formula  case  method  minimum N(molecule)–W(surface) distance [Å]  minimum Hf(molecule)–O(surface) distance [Å]  z-position of the precursor Hf relative to the top heavy atom of the undisturbed layer [Å]  net Bader charge of the adsorbed molecule [e]
W(110) surface covered by half a monolayer of oxygen on triply coordinated sites in a (2×1) pattern  tetrakis(dimethylamido)hafnium adsorbed on a full inhibitor layer of (dimethylamino)trimethylsilane (bound by SiMe3(NMe2) → SiC3H9* + C2H6N*; 1.2 per nm²), less one molecule per cell,, 1.70 nm² of surface per supercell  r2SCAN+rVV10  2.29  2.23  -0.9  0.26